DFT results

When LaMgPd5P2 (P4/mmm) is calculated with DFT-r2SCAN, the La-site Vzz is -4.75 ×10²¹ V/m², the η of the EFG at La is 0.00, the magnitude of CQ(La) is 23.7 MHz, the highest nuclear quadrupole resonance frequency of lanthanum is 5.07 MHz, the Mg-site Vzz is 0.10 ×10²¹ V/m² and the η of the EFG at Mg is 0.00.

We ran DFT-r2SCAN on MnRhGa2 (P4/mmm) and found that its volume is 13.8 Å³ per atom.

When BiSnS2Cl (C2/m) is calculated with r²SCAN+rVV10, the electron band mass is 0.36 mₑ.

We ran DFT-r2SCAN on Pt4Cu3Ga (I4/mmm) and found that its 4p orbital population per Ga atom (occupied states) is 2.3 and its centroid of the occupied Ga 4p PDOS (EF = 0) is -4.82 eV.

We ran r²SCAN+rVV10 on C12H10CuN6O3 (P-1) and found that its volume is 9.5 Å³ per atom.

We ran DFT-r2SCAN on MnPt6In (Fm-3m) and found that its mean Mn Bader volume is 10.0 Å³, its mean Pt Bader volume is 17.1 Å³ and its mean In Bader volume is 12.3 Å³.

When Ca3Sn2N2 (I4/mmm) is calculated with DFT-r2SCAN, the σ_abs/V for a small spherical nanoparticle in water at λ = 400–700 nm is 24 μm²/μm³ and the σ_abs/V for a small spherical nanoparticle in water at λ = 700–1350 nm is 8.4 μm²/μm³.

We ran r²SCAN shifted to the HSE06 gap on Ba2Ti6O11N2 (Cm) and found that its absorption threshold for vertical transitions at α = 1 μm⁻¹ is 3.13 eV, its calculated absorption onset energy minus bandgap is 0.05 eV, its absorption threshold for vertical transitions at α = 10 μm⁻¹ is 3.18 eV, its α_direct at λ = 589 nm is 0.00 per μm and its η_max of an ideal 0.5 μm thick solar cell (direct transitions only) is 3.2 %.

When CeAu4Cd2 (I4/mmm) is calculated with DFT-r2SCAN, the maximum sphere-projected spin moment is 1.00 μB.

We ran DFT-r2SCAN on HfZr2NiAu2Al3 (Amm2) and found that its ε2 at 3 eV excluding the intraband (Drude) term is 14 and its ε2 at 5 eV excluding the intraband (Drude) term is 8.5.

When Y2AgBi4 (P-4m2) is calculated with r²SCAN+rVV10, the resistivity–mean free path product along the worst axis is 40.7 ×10⁻¹⁶ Ω m².

We ran DFT-r2SCAN on Pr2Cr3Co14 (R-3m) and found that its mean atoms-in-molecules (AIM) charge on Pr is 1.48 e, its mean atoms-in-molecules (AIM) charge on Cr is 0.51 e and its mean atoms-in-molecules (AIM) charge on Co is -0.32 e.